Calculated properties

When an In atom (neighbours O at 2.07, 2.15, 2.23 and 2.27 Å; nearest metal Ga at 3.15 Å; 5.0 Å from the defect) at an O vacancy holding one H (charge 0; as H on metal; the missing O was bonded to 3 Ga; nearest metals Ga at 1.6 Å, Ga at 2.2 Å, Ga at 2.6 Å, Ga at 2.8 Å and Ga at 3.1 Å) in amorphous oxide of In and Ga in the atomic ratio 1:2 is calculated with r2SCAN (remark: a learned potential made the glass; this form is never the stable one in HSE06), the s-orbital spin population in the atom's PAW sphere is 0.060 electrons, the p-electron spin moment of the atom within its PAW sphere is 0.041 electrons and the nd↑ − nd↓ in the atom's PAW sphere is 0.009 electrons.
We ran LAK on r²SCAN geometries on an O atom (neighbours Ga at 1.84 Å (which has 2 O), Ga at 1.94 Å (5 O), In at 2.18 Å (6 O); 2.68 Å from the defect) at an O vacancy holding one H (charge 0; as H on metal; the missing O was bonded to 1 In, 1 Ga and 1 Zn; nearest metals Ga at 1.3 Å, Zn at 2.2 Å, In at 2.3 Å, In at 3.1 Å and Ga at 3.5 Å) in a-InGaZnO₄ (cooling rate 270 K/ps) (remark: a learned potential made the glass; it may ionize in a larger cell; this form is never the stable one in HSE06) and found that its s-orbital spin population in the atom's PAW sphere is 0.005 electrons and its p-electron spin moment of the atom within its PAW sphere is 0.065 electrons.
We ran HSE06 on r²SCAN geometries on an O atom (neighbours Zn at 1.99 Å (which has 4 O), Zn at 2.02 Å (4 O), In at 2.11 Å (3 O), In at 2.19 Å (6 O); 3.36 Å from the defect) at an O vacancy holding one H (charge 0; as H on metal; the missing O was bonded to 2 In and 2 Zn; nearest metals In at 1.7 Å, In at 2.1 Å, Zn at 2.5 Å, Zn at 2.7 Å and Zn at 2.9 Å) in amorphous In-Ga-Zn oxide (In:Ga:Zn = 5:1:6) (remark: a learned potential made the glass; it may ionize in a larger cell; this form is never the stable one in HSE06) and found that its s-orbital spin population in the atom's PAW sphere is 0.005 electrons and its p-electron spin moment of the atom within its PAW sphere is 0.058 electrons.
We ran LAK on r²SCAN geometries on an O atom (neighbours Ga at 1.84 Å (which has 4 O), Ga at 1.85 Å (4 O), Ga at 2.14 Å (3 O); 3.83 Å from the defect) at an O vacancy holding one H (charge 0; as H on metal; the missing O was bonded to 2 Ga and 1 Zn; nearest metals Ga at 1.8 Å, Zn at 2.0 Å, Ga at 2.4 Å, Ga at 2.6 Å and Zn at 3.2 Å) in amorphous oxide of Ga and Zn in the atomic ratio 2:1 (remark: a learned potential made the glass; it may ionize in a larger cell; this form is never the stable one in HSE06) and found that its s-orbital spin population in the atom's PAW sphere is 0.011 electrons and its p-electron spin moment of the atom within its PAW sphere is 0.041 electrons.
When a Zn atom (neighbours O at 1.92, 1.98, 2.05 and 2.17 Å; nearest metal Ga at 2.82 Å; 2.34 Å from the defect) at an O vacancy with one H 2.5 Å away (charge 0; as H on metal; the missing O was bonded to 1 Ga and 2 Zn; the metals nearest to the vacant site are Ga at 1.6 Å, Zn at 1.7 Å, Zn at 2.3 Å, Ga at 3.2 Å and Ga at 3.4 Å) in amorphous oxide of Ga and Zn in the atomic ratio 1:1 is calculated with LAK on r²SCAN geometries (remark: a learned potential made the glass; this form is never the stable one in HSE06), the s-orbital spin population in the atom's PAW sphere is -0.001 electrons, the p-electron spin moment of the atom within its PAW sphere is 0.000 electrons and the nd↑ − nd↓ in the atom's PAW sphere is 0.004 electrons.
We ran HSE06 on r²SCAN geometries on a Ga atom (neighbours O at 1.92, 1.96, 1.98 and 2.01 Å; nearest metal Ga at 2.91 Å; 2.07 Å from the defect) with the most spin in its sphere at an O vacancy holding one H (charge 0; as H on metal; the missing O was bonded to 2 Ga; nearest metals Ga at 1.7 Å, Ga at 2.1 Å, Ga at 2.7 Å, Zn at 2.8 Å and Zn at 3.1 Å) in amorphous mixed oxide of indium, gallium and zinc in the atomic proportions 1:4:1 (remark: a learned potential made the glass; it may ionize in a larger cell; this form is never the stable one in HSE06) and found that its s-orbital spin population in the atom's PAW sphere is 0.079 electrons, its p-electron spin moment of the atom within its PAW sphere is 0.076 electrons and its nd↑ − nd↓ in the atom's PAW sphere is 0.014 electrons.
We ran r2SCAN on an O atom (neighbours Zn at 1.97 Å (which has 4 O), In at 2.22 Å (4 O), In at 2.26 Å (5 O), In at 2.30 Å (5 O); 4.16 Å from the defect) at an O vacancy holding one H (charge 0; as H on metal; the missing O was bonded to 3 In; nearest metals In at 2.0 Å, In at 2.3 Å, Zn at 2.8 Å, In at 2.8 Å and Zn at 3.2 Å) in amorphous oxide of In and Zn in the atomic ratio 1:1 (remark: a learned potential made the glass; it may ionize in a larger cell; this form is never the stable one in HSE06) and found that its s-orbital spin population in the atom's PAW sphere is 0.011 electrons and its p-electron spin moment of the atom within its PAW sphere is 0.063 electrons.
When an In atom (neighbours O at 2.11, 2.12 and 2.18 Å; nearest metal Zn at 2.85 Å; 1.72 Å from the defect) with the most spin in its sphere at an O vacancy with one H 2.7 Å away (charge 0; as H on metal; the missing O was bonded to 1 In and 2 Zn; the metals nearest to the vacant site are In at 1.7 Å, Zn at 2.2 Å, Zn at 2.5 Å, Zn at 2.6 Å and Zn at 3.1 Å) in amorphous oxide of In and Zn in the atomic ratio 1:5 is calculated with LAK on r²SCAN geometries (remark: a learned potential made the glass; this form is never the stable one in HSE06), the s-orbital spin population in the atom's PAW sphere is 0.146 electrons, the p-electron spin moment of the atom within its PAW sphere is 0.108 electrons and the nd↑ − nd↓ in the atom's PAW sphere is -0.006 electrons.
When an O atom (neighbours Zn at 2.00 Å (which has 4 O), In at 2.07 Å (4 O), In at 2.28 Å (6 O), In at 2.37 Å (5 O); 3.18 Å from the defect) at an O vacancy with one H 2.9 Å away (charge 0; as H on metal; the missing O was bonded to 3 In; the metals nearest to the vacant site are In at 2.1 Å, In at 2.5 Å, In at 2.6 Å, Ga at 2.7 Å and Ga at 3.1 Å) in amorphous mixed oxide of indium, gallium and zinc in the atomic proportions 2:1:3 is calculated with HSE06 on r²SCAN geometries (remark: a learned potential made the glass; the structure isn't a minimum in HSE06; it may ionize in a larger cell; this form is never the stable one in HSE06), the s-orbital spin population in the atom's PAW sphere is 0.009 electrons and the p-electron spin moment of the atom within its PAW sphere is 0.044 electrons.
We ran r2SCAN on a Zn atom (neighbours O at 1.92, 1.95, 2.15 and 2.37 Å; nearest metal In at 2.81 Å; 1.94 Å from the defect) at an O vacancy with one H 2.8 Å away (charge 0; as H on metal; the missing O was bonded to 2 In, 1 Ga and 1 Zn; the metals nearest to the vacant site are In at 1.2 Å, Zn at 1.9 Å, Ga at 2.5 Å, In at 3.2 Å and Zn at 3.4 Å) in amorphous mixed oxide of indium, gallium and zinc in the atomic proportions 1:3:6 (remark: a learned potential made the glass; it may ionize in a larger cell; this form is never the stable one in HSE06) and found that its s-orbital spin population in the atom's PAW sphere is 0.028 electrons, its p-electron spin moment of the atom within its PAW sphere is 0.023 electrons and its nd↑ − nd↓ in the atom's PAW sphere is 0.013 electrons.
When an H atom (neighbours Zn at 1.67 Å (which has 3 O), Zn at 1.74 Å (3 O); nearest O at 2.90 and 2.92 Å) at an O vacancy holding one H (charge 0; as H on metal; the missing O was bonded to 1 Ga and 2 Zn; nearest metals Zn at 1.8 Å, Zn at 2.1 Å, Zn at 2.7 Å, Ga at 2.7 Å and Zn at 2.8 Å) in amorphous oxide of Ga and Zn in the atomic ratio 1:5 is calculated with HSE06 on r²SCAN geometries (remark: a learned potential made the glass; this form is never the stable one in HSE06), the s-orbital spin population in the atom's PAW sphere is 0.002 electrons.
When an In atom (neighbours O at 2.07, 2.12, 2.12, 2.18 and 2.18 Å; nearest metal Zn at 2.91 Å; 4.66 Å from the defect) at an O vacancy with one H 3.4 Å away (charge 0; as H on metal; the missing O was bonded to 1 Ga and 3 Zn; the metals nearest to the vacant site are Zn at 1.8 Å, Ga at 1.8 Å, Zn at 2.9 Å, Zn at 3.4 Å and Zn at 3.4 Å) in amorphous mixed oxide of indium, gallium and zinc in the atomic proportions 1:1:2 is calculated with HSE06 on r²SCAN geometries (remark: a learned potential made the glass; this form is never the stable one in HSE06), the s-orbital spin population in the atom's PAW sphere is 0.002 electrons, the p-electron spin moment of the atom within its PAW sphere is 0.001 electrons and the nd↑ − nd↓ in the atom's PAW sphere is 0.001 electrons.